Simulation summary

A substitutional vanadium impurity at the Al site in Al1 As1 (ground-state configuration in each charge state) was studied in DFT-HSE06 (remark: not checked against measurements), where its ΔE^f (q = -1, E_F = E_v, hydrostatic, ΔV/V_0 = -1.5%) equals 42 meV, its ΔE^f (q = -1, E_F = E_v, hydrostatic, ΔV/V_0 = +1.5%) equals -44 meV, its E_f(ε) − E_f(0) for charge state q = -1 with E_F at the VBM, biaxial strain ε = -2% in the (001) plane, most favorable orientation equals -48 meV, its E_f(ε) − E_f(0) for charge state q = -1 with E_F at the VBM, biaxial strain ε = +2% in the (001) plane, most favorable orientation equals -232 meV, its change in defect formation energy at -1% strain under uniaxial stress along [110] for charge state -1, most favorable orientation, Fermi level at the VBM equals -59 meV and its change in defect formation energy at +1% strain under uniaxial stress along [110] for charge state -1, most favorable orientation, Fermi level at the VBM equals -68 meV.
Se on O's site in α-Al2O3 (R-3c) (in its lowest form at each charge) was studied in DFT-HSE06 (remark: not checked against measurements), where its ΔE_f (q = 0) at a hydrostatic volume change ΔV/V_0 = -1.5% equals 446 meV, its ΔE_f (q = 0) at a hydrostatic volume change ΔV/V_0 = +1.5% equals -437 meV, its strain-induced shift in formation energy under -2% in-plane biaxial strain on (001), charge state q = 0 equals 946 meV, its strain-induced shift in formation energy under +2% in-plane biaxial strain on (001), charge state q = 0 equals -916 meV, its formation enthalpy change of the defect in charge state 0 with uniaxial loading along [100] to -1% strain, preferred orientation equals 164 meV and its formation enthalpy change of the defect in charge state 0 with uniaxial loading along [100] to +1% strain, preferred orientation equals -165 meV.
A defect pair of a substitutional As impurity at the Te site and a H interstitial in Cd1 Te1 (ground-state configuration in each charge state) was studied in DFT-HSE06 (remark: not checked against measurements), where its ΔE_f (q = 0) at a hydrostatic volume change ΔV/V_0 = -1.5% equals 7 meV, its ΔE_f (q = 0) at a hydrostatic volume change ΔV/V_0 = +1.5% equals -8 meV, its formation energy shift for q = 0 under -2% in-plane biaxial strain on (001), energetically preferred orientation equals 0 meV, its formation energy shift for q = 0 under +2% in-plane biaxial strain on (001), energetically preferred orientation equals -12 meV, its formation enthalpy change of the defect in charge state 0 with uniaxial loading along [110] to -1% strain, preferred orientation equals -1 meV and its formation enthalpy change of the defect in charge state 0 with uniaxial loading along [110] to +1% strain, preferred orientation equals -7 meV.
A defect pair of substitutional Zn and a Cr interstitial in Si (ground-state configuration in each charge state) was studied in DFT-HSE06, where its ΔE^f (q = -1, E_F = E_v, hydrostatic, ΔV/V_0 = -1.5%) equals 90 meV, its ΔE^f (q = -1, E_F = E_v, hydrostatic, ΔV/V_0 = +1.5%) equals -90 meV, its E_f(ε) − E_f(0) for charge state q = -1 with E_F at the VBM, biaxial strain ε = -2% in the (001) plane, most favorable orientation equals 42 meV, its E_f(ε) − E_f(0) for charge state q = -1 with E_F at the VBM, biaxial strain ε = +2% in the (001) plane, most favorable orientation equals -330 meV, its change in defect formation energy at -1% strain under uniaxial stress along [110] for charge state -1, most favorable orientation, Fermi level at the VBM equals -47 meV and its change in defect formation energy at +1% strain under uniaxial stress along [110] for charge state -1, most favorable orientation, Fermi level at the VBM equals -82 meV.
Within DFT-HSE06, a defect pair of a substitutional Si impurity at the In site and an In vacancy in CuAu-type InGaAs2 (ordered alloy, lowest-energy configuration for each charge state) (remark: not checked against measurements) is found to have a ΔE^f (q = -2, E_F = E_v, hydrostatic, ΔV/V_0 = -1.5%) of -260 meV, a ΔE^f (q = -2, E_F = E_v, hydrostatic, ΔV/V_0 = +1.5%) of 236 meV, an E_form(ε_biax = -2%) − E_form(ε_biax = 0), (001) plane, q = -2, E_F = E_V of -514 meV, an E_form(ε_biax = +2%) − E_form(ε_biax = 0), (001) plane, q = -2, E_F = E_V of 347 meV, a formation enthalpy change of the defect in charge state -2 with uniaxial loading along the tetragonal-cell [100] direction to -1% strain, preferred orientation, Fermi energy at the valence-band edge of -204 meV and a formation enthalpy change of the defect in charge state -2 with uniaxial loading along the tetragonal-cell [100] direction to +1% strain, preferred orientation, Fermi energy at the valence-band edge of 28 meV.
N on As's site next to Si on Ga's site in zinc-blende GaAs (F-43m) (in its lowest form at each charge) was studied in DFT-HSE06 (remark: the pair may not be bound), where its ΔE^f (q = +1, E_F = E_v, hydrostatic, ΔV/V_0 = -1.5%) equals -227 meV, its ΔE^f (q = +1, E_F = E_v, hydrostatic, ΔV/V_0 = +1.5%) equals 218 meV, its E_f(ε) − E_f(0) for charge state q = +1 with E_F at the VBM, biaxial strain ε = -2% in the (001) plane, most favorable orientation equals -279 meV, its E_f(ε) − E_f(0) for charge state q = +1 with E_F at the VBM, biaxial strain ε = +2% in the (001) plane, most favorable orientation equals 460 meV, its change in defect formation energy at -1% strain under uniaxial stress along [110] for charge state +1, most favorable orientation, Fermi level at the VBM equals -33 meV and its change in defect formation energy at +1% strain under uniaxial stress along [110] for charge state +1, most favorable orientation, Fermi level at the VBM equals 109 meV.
Within DFT-HSE06, a defect pair of a substitutional Ge impurity at the Si site and a Cu interstitial in α-quartz SiO2 (P3221, No. 154) (ground-state configuration in each charge state) (remark: not checked against measurements) is found to have a ΔE^f (q = +1, E_F = E_v, hydrostatic, ΔV/V_0 = -1.5%) of 36 meV, a ΔE^f (q = +1, E_F = E_v, hydrostatic, ΔV/V_0 = +1.5%) of -29 meV, an E_form(ε_biax = -2%) − E_form(ε_biax = 0), (001) plane, q = +1, E_F = E_V of 114 meV, an E_form(ε_biax = +2%) − E_form(ε_biax = 0), (001) plane, q = +1, E_F = E_V of -78 meV, a change in defect formation energy at -1% strain under uniaxial stress along [100] for charge state +1, most favorable orientation, Fermi level at the VBM of 18 meV and a change in defect formation energy at +1% strain under uniaxial stress along [100] for charge state +1, most favorable orientation, Fermi level at the VBM of -26 meV.
A defect pair of a substitutional Mg impurity at the Hf site and a substitutional Ti impurity at the Hf site in Hf1 O4 Zr1 (Pc, No. 7) (ordered alloy, lowest-energy configuration for each charge state) was studied in DFT-HSE06 (remark: the pair may not be bound; the supercell may bias an open shell's anisotropy; not checked against measurements), where its ΔE^f (q = -3, E_F = E_v, hydrostatic, ΔV/V_0 = -1.5%) equals 59 meV, its ΔE^f (q = -3, E_F = E_v, hydrostatic, ΔV/V_0 = +1.5%) equals -67 meV, its E_form(ε_biax = -2%) − E_form(ε_biax = 0), (001) plane, q = -3, E_F = E_V equals -52 meV, its E_form(ε_biax = +2%) − E_form(ε_biax = 0), (001) plane, q = -3, E_F = E_V equals -103 meV, its formation energy relative to the unstrained crystal at -1% strain under [100] uniaxial stress, charge -3, Fermi energy at the valence band edge equals -61 meV and its formation energy relative to the unstrained crystal at +1% strain under [100] uniaxial stress, charge -3, Fermi energy at the valence band edge equals 40 meV.
Within DFT-HSE06, a substitutional Na impurity at the Cu site in cuprite (Cu2O) (ground-state configuration in each charge state) (remark: not checked against measurements) is found to have a ΔE_f (q = 0) at a hydrostatic volume change ΔV/V_0 = -1.5% of 81 meV, a ΔE_f (q = 0) at a hydrostatic volume change ΔV/V_0 = +1.5% of -82 meV, a formation energy shift for q = 0 under -2% in-plane biaxial strain on (001), energetically preferred orientation of 28 meV, a formation energy shift for q = 0 under +2% in-plane biaxial strain on (001), energetically preferred orientation of -39 meV, a formation enthalpy change of the defect in charge state 0 with uniaxial loading along [110] to -1% strain, preferred orientation of -5 meV and a formation enthalpy change of the defect in charge state 0 with uniaxial loading along [110] to +1% strain, preferred orientation of -16 meV.
Within DFT-HSE06, As on Ge's site next to Sb on Ge's site in diamond-cubic Ge (Fd-3m) (in its lowest form at each charge) is found to have a ΔE_f (q = 0) at a hydrostatic volume change ΔV/V_0 = -1.5% of 90 meV, a ΔE_f (q = 0) at a hydrostatic volume change ΔV/V_0 = +1.5% of -90 meV, a formation energy shift for q = 0 under -2% in-plane biaxial strain on (001), energetically preferred orientation of 136 meV, a formation energy shift for q = 0 under +2% in-plane biaxial strain on (001), energetically preferred orientation of -174 meV, a formation enthalpy change of the defect in charge state 0 with uniaxial loading along [110] to -1% strain, preferred orientation of 15 meV and a formation enthalpy change of the defect in charge state 0 with uniaxial loading along [110] to +1% strain, preferred orientation of -62 meV.
Within DFT-HSE06, a defect pair of a substitutional Nb impurity at the Hf site and a F interstitial in m-HfO2 (ground-state configuration in each charge state) (remark: the supercell may bias an open shell's anisotropy; not checked against measurements) is found to have a ΔE^f (q = +1, E_F = E_v, hydrostatic, ΔV/V_0 = -1.5%) of -71 meV, a ΔE^f (q = +1, E_F = E_v, hydrostatic, ΔV/V_0 = +1.5%) of 50 meV, an E_form(ε_biax = -2%) − E_form(ε_biax = 0), (001) plane, q = +1, E_F = E_V of -145 meV, an E_form(ε_biax = +2%) − E_form(ε_biax = 0), (001) plane, q = +1, E_F = E_V of 46 meV, a formation energy relative to the unstrained crystal at -1% strain under [100] uniaxial stress, charge +1, Fermi energy at the valence band edge of -84 meV and a formation energy relative to the unstrained crystal at +1% strain under [100] uniaxial stress, charge +1, Fermi energy at the valence band edge of 77 meV.
Within DFT-HSE06, Sc on In's site in zinc-blende InP (F-43m) (in its lowest form at each charge) is found to have a ΔE_f (q = 0) at a hydrostatic volume change ΔV/V_0 = -1.5% of 8 meV, a ΔE_f (q = 0) at a hydrostatic volume change ΔV/V_0 = +1.5% of -8 meV, a strain-induced shift in formation energy under -2% in-plane biaxial strain on (001), charge state q = 0 of -2 meV, a strain-induced shift in formation energy under +2% in-plane biaxial strain on (001), charge state q = 0 of -20 meV, a formation energy change ΔE_form of the defect in charge state 0 (uniaxial stress ∥ [110], -1% strain) of 1 meV and a formation energy change ΔE_form of the defect in charge state 0 (uniaxial stress ∥ [110], +1% strain) of -4 meV.
Within DFT-HSE06, a defect pair of a substitutional Mg impurity at the In site and a substitutional N impurity at the O site in bixbyite In2O3 (Ia-3, No. 206) (ground-state configuration in each charge state) (remark: the pair may not be bound; the supercell may bias an open shell's anisotropy; not checked against measurements) is found to have a ΔE^f (q = -1, E_F = E_v, hydrostatic, ΔV/V_0 = -1.5%) of -12 meV, a ΔE^f (q = -1, E_F = E_v, hydrostatic, ΔV/V_0 = +1.5%) of 1 meV, an E_f(ε) − E_f(0) for charge state q = -1 with E_F at the VBM, biaxial strain ε = -2% in the (001) plane, most favorable orientation of -103 meV, an E_f(ε) − E_f(0) for charge state q = -1 with E_F at the VBM, biaxial strain ε = +2% in the (001) plane, most favorable orientation of -68 meV, a change in defect formation energy at -1% strain under uniaxial stress along [110] for charge state -1, most favorable orientation, Fermi level at the VBM of -17 meV and a change in defect formation energy at +1% strain under uniaxial stress along [110] for charge state -1, most favorable orientation, Fermi level at the VBM of -12 meV.
Al on Si's site next to P on Si's site in HfSiO4 (I41/amd) (in its lowest form at each charge) was studied in DFT-HSE06 (remark: not checked against measurements), where its ΔE_f (q = 0) at a hydrostatic volume change ΔV/V_0 = -1.5% equals 62 meV, its ΔE_f (q = 0) at a hydrostatic volume change ΔV/V_0 = +1.5% equals -64 meV, its strain-induced shift in formation energy under -2% in-plane biaxial strain on (001), charge state q = 0 equals 59 meV, its strain-induced shift in formation energy under +2% in-plane biaxial strain on (001), charge state q = 0 equals -72 meV, its formation enthalpy change of the defect in charge state 0 with uniaxial loading along [100] to -1% strain, preferred orientation equals 14 meV and its formation enthalpy change of the defect in charge state 0 with uniaxial loading along [100] to +1% strain, preferred orientation equals -17 meV.
Within DFT-HSE06, a defect pair of a substitutional Mg impurity at the Zr site and a substitutional Sc impurity at the Zr site in baddeleyite (ZrO2) (ground-state configuration in each charge state) (remark: not checked against measurements) is found to have a ΔE^f (q = -1, E_F = E_v, hydrostatic, ΔV/V_0 = -1.5%) of -12 meV, a ΔE^f (q = -1, E_F = E_v, hydrostatic, ΔV/V_0 = +1.5%) of 48 meV, an E_form(ε_biax = -2%) − E_form(ε_biax = 0), (001) plane, q = -1, E_F = E_V of 19 meV, an E_form(ε_biax = +2%) − E_form(ε_biax = 0), (001) plane, q = -1, E_F = E_V of -35 meV, a formation energy relative to the unstrained crystal at -1% strain under [100] uniaxial stress, charge -1, Fermi energy at the valence band edge of 57 meV and a formation energy relative to the unstrained crystal at +1% strain under [100] uniaxial stress, charge -1, Fermi energy at the valence band edge of -51 meV.
Within DFT-HSE06, a defect pair of a substitutional O impurity at the N site and a substitutional Sn impurity at the Ga site in Ga1 N1 (ground-state configuration in each charge state) (remark: not checked against measurements) is found to have a ΔE_f (q = 0) at a hydrostatic volume change ΔV/V_0 = -1.5% of 184 meV, a ΔE_f (q = 0) at a hydrostatic volume change ΔV/V_0 = +1.5% of -182 meV, a strain-induced shift in formation energy under -2% in-plane biaxial strain on (001), charge state q = 0 of 390 meV, a strain-induced shift in formation energy under +2% in-plane biaxial strain on (001), charge state q = 0 of -442 meV, a formation enthalpy change of the defect in charge state 0 with uniaxial loading along [100] to -1% strain, preferred orientation of 25 meV and a formation enthalpy change of the defect in charge state 0 with uniaxial loading along [100] to +1% strain, preferred orientation of -98 meV.